DFT results

## La4NiIn (C2/c)
r²SCAN results
Bader volume averaged over La sites: 30.5 Å3
Bader volume averaged over Ni sites: 22.8 Å3
Bader volume averaged over In sites: 40.6 Å3

## Y₁₁Co₄Ga₉ (Cmmm)
r²SCAN results
Bader volume averaged over Y sites: 16.7 Å3
Bader volume averaged over Co sites: 19.8 Å3
Bader volume averaged over Ga sites: 26.7 Å3

## Pd₅S₂ (C2/c)
r²SCAN results
Bader volume averaged over Pd sites: 15.6 Å3
Bader volume averaged over S sites: 14.4 Å3

## KCoF₄ (Cmcm)
r2SCAN+U results
Bader volume averaged over K sites: 18.9 Å3
Bader volume averaged over Co sites: 7.2 Å3
Bader volume averaged over F sites: 14.9 Å3

## Ba₃Sr₂In₄ (P-3m1)
r²SCAN results
Bader volume averaged over Ba sites: 32.7 Å3
Bader volume averaged over Sr sites: 24.6 Å3
Bader volume averaged over In sites: 49.1 Å3

## V₂NiRu (P4/mmm)
r²SCAN results
Bader volume averaged over V sites: 9.9 Å3
Bader volume averaged over Ni sites: 13.2 Å3
Bader volume averaged over Ru sites: 17.3 Å3

## Tl₂AsHSe₄ (P1)
r2SCAN+rVV10 results
Bader volume averaged over Tl sites: 30.4 Å3
Bader volume averaged over As sites: 18.3 Å3
Bader volume averaged over H sites: 6.2 Å3
Bader volume averaged over Se sites: 30.7 Å3

## Rh₃Pd₂ (R-3m)
r²SCAN results
Bader volume averaged over Rh sites: 13.9 Å3
Bader volume averaged over Pd sites: 14.6 Å3